Computed values

When the silver gold telluride AgAuTe$_2$ (P4/mmm) is calculated with DFT (r2SCAN), the wavelength (dip in reflectance) is 580 nm and the reflectance (dip in reflectance) is 35 %.
We ran DFT (r2SCAN) on the calcium ruthenium iridium carbide CaRuIrC$_2$ (I$\bar{4}$m2) and found that its wavelength (dip in reflectance) is 420 nm and its reflectance (dip in reflectance) is 31 %.
We ran r2SCAN+rVV10 on ZrTe3 (Cmcm) and found that its wavelength (dip in reflectance) is 480 nm and its reflectance (dip in reflectance) is 34 %.
We ran DFT (r2SCAN) on the scandium hafnium titanium nitride Sc$_2$Hf$_3$TiN$_6$ (C2/m) and found that its wavelength (dip in reflectance) is 390 nm and its reflectance (dip in reflectance) is 11 %.
We ran DFT (r2SCAN) on MgPt$_9$Zn$_2$ intermetallic (P4/mmm) and found that its wavelength (dip in reflectance) is 630 nm and its reflectance (dip in reflectance) is 63 %.
We ran DFT (r2SCAN) on TmPtSn intermetallic (P$\bar{6}$2m) and found that its wavelength (dip in reflectance) is 440 nm and its reflectance (dip in reflectance) is 40 %.
We ran r2SCAN+rVV10 on CaLa2CBi (P4/mmm) and found that its wavelength (dip in reflectance) is 720 nm and its reflectance (dip in reflectance) is 28 %.
We ran DFT (r2SCAN) on Ba3Sb2O7 (I4/mmm) and found that its wavelength (dip in reflectance) is 650 nm and its reflectance (dip in reflectance) is 0.0 %.
When Ca2GeN2 (P42/mbc) is calculated with DFT (r2SCAN), the wavelength (dip in reflectance) is 650 nm and the reflectance (dip in reflectance) is 19 %.
We ran DFT (r2SCAN) on Sc$_8$Rh$_2$Al intermetallic (Imm2) and found that its wavelength (dip in reflectance) is 420 nm and its reflectance (dip in reflectance) is 42 %.
When the yttrium scandium telluride Y$_2$ScTe$_3$ (Immm) is calculated with r2SCAN+rVV10, the wavelength (dip in reflectance) is 510 nm and the reflectance (dip in reflectance) is 10 %.
When SrAuSn$_2$ intermetallic (P2$_1$/m) is calculated with DFT (r2SCAN), the wavelength (dip in reflectance) is 520 nm and the reflectance (dip in reflectance) is 47 %.
When the strontium calcium tin nitride Sr$_3$Ca$_4$Sn$_3$N$_2$ (Cmmm) is calculated with DFT (r2SCAN), the wavelength (dip in reflectance) is 690 nm and the reflectance (dip in reflectance) is 36 %.
When Th (Im-3m) is calculated with DFT (r2SCAN), the wavelength (dip in reflectance) is 610 nm and the reflectance (dip in reflectance) is 73 %.
We ran DFT (r2SCAN) on the terbium manganese silicide TbMnSi (Pnma) and found that its wavelength (dip in reflectance) is 610 nm and its reflectance (dip in reflectance) is 43 %.
We ran DFT (r2SCAN) on V$_7$Sn intermetallic (I4/mmm) and found that its wavelength (dip in reflectance) is 480 nm and its reflectance (dip in reflectance) is 50 %.
When LaNi2Ga3 (Cmcm) is calculated with DFT (r2SCAN), the wavelength (dip in reflectance) is 390 nm and the reflectance (dip in reflectance) is 42 %.
When trigonal SrLaNi2P2 (#164) is calculated with DFT (r2SCAN), the wavelength (dip in reflectance) is 490 nm and the reflectance (dip in reflectance) is 26 %.
When Ti$_2$MnPt intermetallic (P4/mmm) is calculated with DFT (r2SCAN), the wavelength (dip in reflectance) is 480 nm and the reflectance (dip in reflectance) is 40 %.
We ran r2SCAN+rVV10 on MgSn4Te5 (R-3m) and found that its wavelength (dip in reflectance) is 520 nm and its reflectance (dip in reflectance) is 61 %.
When La6NiRuIn2 (R-3) is calculated with DFT (r2SCAN), the wavelength (dip in reflectance) is 420 nm and the reflectance (dip in reflectance) is 46 %.
When the barium copper germanide BaCuGe (P2$_1$3) is calculated with DFT (r2SCAN), the wavelength (dip in reflectance) is 650 nm and the reflectance (dip in reflectance) is 44 %.
When Mg$_4$AuSn$_3$ intermetallic (P4/mmm) is calculated with DFT (r2SCAN), the wavelength (dip in reflectance) is 510 nm and the reflectance (dip in reflectance) is 73 %.
When Sr$_3$Zn$_2$Ga$_4$ intermetallic (P$\bar{6}$m2) is calculated with DFT (r2SCAN), the wavelength (dip in reflectance) is 460 nm and the reflectance (dip in reflectance) is 35 %.
When Rh10BP4 (R-3m) is calculated with DFT (r2SCAN), the wavelength (dip in reflectance) is 570 nm and the reflectance (dip in reflectance) is 48 %.
When Mg$_4$Pd$_2$CuAu intermetallic (R$\bar{3}$m) is calculated with DFT (r2SCAN), the wavelength (dip in reflectance) is 550 nm and the reflectance (dip in reflectance) is 63 %.
When Zr5TaRh6 (C2/m) is calculated with DFT (r2SCAN), the wavelength (dip in reflectance) is 410 nm and the reflectance (dip in reflectance) is 45 %.
When the manganese ruthenium silicide MnRuSi$_2$ (P4/mmm) is calculated with DFT (r2SCAN), the wavelength (dip in reflectance) is 720 nm and the reflectance (dip in reflectance) is 31 %.
When LaFe6Si6 (P6/mmm) is calculated with DFT (r2SCAN), the wavelength (dip in reflectance) is 650 nm and the reflectance (dip in reflectance) is 47 %.
When Zr$_3$Ru$_4$Zn intermetallic (R$\bar{3}$m) is calculated with DFT (r2SCAN), the wavelength (dip in reflectance) is 700 nm and the reflectance (dip in reflectance) is 45 %.
When Y$_3$RhAu$_2$Zn$_3$ intermetallic (P$\bar{6}$2m) is calculated with DFT (r2SCAN), the wavelength (dip in reflectance) is 550 nm and the reflectance (dip in reflectance) is 46 %.
When the lanthanum nickel silver germanide LaNiAgGe$_2$ (I$\bar{4}$m2) is calculated with DFT (r2SCAN), the wavelength (dip in reflectance) is 690 nm and the reflectance (dip in reflectance) is 43 %.